compound  symmetry  case  method  result
tetragonal Ba2InO3Br  P4/nmm  -  r2SCAN  rms displacement at 298 K (Ba, c) 0.093 Å; rms displacement at 298 K (Ba, perpendicular to c) 0.097 Å; rms displacement at 298 K (In, c) 0.086 Å; rms displacement at 298 K (In, perpendicular to c) 0.069 Å; rms displacement at 298 K (O, c) 0.116 Å; rms displacement at 298 K (O, perpendicular to c) 0.121 Å
tetragonal ThNI  P4/nmm  at T = 300 K  r2SCAN+rVV10  frequency below which heat is carried (50%) 62 cm-1; frequency below which heat is carried (90%) 402 cm-1
langasite-type Sr3Ga3TaSi2O14  -  -  r2SCAN  percent change of axes for 1 percent of volume (a) 0.39; percent change of axes for 1 percent of volume (c) 0.23
rhombohedral CsLuS2  R-3m  n-type conduction  HSE06 + SOC  highest power factor over relaxation time (300 K) 11 ×10¹⁰ W/(m K² s); highest power factor over relaxation time (600 K) 30 ×10¹⁰ W/(m K² s); highest power factor over relaxation time (900 K) 54 ×10¹⁰ W/(m K² s)
Rb2CoF6  Fm-3m  -  r2SCAN+U and HSE06  electronic permittivity 2.19; ionic permittivity 2.47; refractive index 1.48; birefringence 0.000; reflectance below the gap 0.037; electronic polarisability 10.1 Å³ per formula unit
triclinic Cu4NiSi2S7  P1  at T = 600 K  r2SCAN  lattice thermal conductivity 2.4 W/(m K); isotopically pure lattice thermal conductivity 2.4 W/(m K); lattice thermal conductivity in 100 nm grains 1.4 W/(m K); lattice thermal diffusivity 1.1 mm²/s; isochoric heat capacity 2.30 MJ/(m³ K); heat capacity weighted anharmonic linewidth percent of frequency 6.0
α-Na2S2  P-62m  n-type conduction  HSE06 + SOC  highest power factor over relaxation time (with a coefficient of at least 100 microvolt per K, 300 K) 15 ×10¹⁰ W/(m K² s)
Y2Zr2N3  C2/m  -  r2SCAN  mean phonon frequency (Y) 183 cm-1; mean phonon frequency (Zr) 191 cm-1; mean phonon frequency (N) 432 cm-1